Calculated properties

We ran PBEsol on rescaled r2SCAN geometries on interstitial carbon diffusion in ruthenium oxide (space group P4₂/mnm) (remark: not checked against measurements; run without spin, though r2SCAN would give the crystal moments; one hop wasn't confirmed by a DFT saddle, so a barrier may be higher) and found that its diffusion barrier along [001] without ZPE correction is 0.92 eV and its migration energy Em along [001] including r2SCAN ZPE is 0.87 eV. We ran DFT-r2SCAN on interstitial phosphorus diffusion in tungsten silicide (space group I4/mmm) (P kicks out Si and takes its lattice site en route) (remark: not checked against measurements; reaching this path from the most stable site may cost more) and found that its diffusion barrier along [001] without ZPE correction is 1.20 eV and its energy barrier to diffusion along [001] with zero-point correction is 1.18 eV. When interstitial bromine diffusion in tantalum mononitride (space group P6̄2m) (at the energy minimum Br displaces one N atom and sits on its lattice site) is calculated with PBEsol on rescaled r2SCAN geometries (remark: not checked against measurements; the small cell strains the interstitial, raising its energy; the small cell strains the saddle, raising its energy; a lower path may have been missed), the diffusion barrier along [001] without ZPE correction is 3.61 eV and the migration energy Em along [001] including r2SCAN ZPE is 3.60 eV.